Simulation summary

Crystal	Symmetry	Theory	Remark	ΔEf [eV atom⁻¹]
Zn2Ga2O5	P-3m1	rev-vdW-DF2	-	-1.69
Hf3Cu2Si4	C2/m	PBEsol	-	-0.61
PbTaBa2O6	P4/mmm	LAK	doubtful: it includes the strain energy of another functional's geometry	-2.70
Rb3K3Cd6AsP5	P31m	r2SCAN	-	-0.47
Ru4WTa5	P4/mmm	r2SCAN	-	-0.33
LiGdMg2	I4/mmm	PBEsol	-	0.01
Ga2ZnMgBa	C2	PBEsol	-	-0.35
AlPt6Mg5	Immm	HSE06	-	-1.04
Ba3GaAlSn2	Imm2	PET-MAD-S 1.6 (machine-learned potential)	-	-0.71
AlIn4P3As2	Imm2	r2SCAN	-	-0.44
LiAsO2	P4/nmm	TPSS	doubtful: it includes the strain energy of another functional's geometry	-1.34
Co3Nb2	I4/mmm	PBEsol	-	-0.06
W4MgCaO10	Amm2	PBEsol	-	-1.97
Fe2S3N	Cc	PET-OMat-S (machine-learned potential)	-	-0.21
Hf2ScAs	Cmcm	MACE-MPA-0 (machine-learned potential)	-	-0.63
Zr5Se8Te2	P3m1	r²SCAN+rVV10	-	-1.47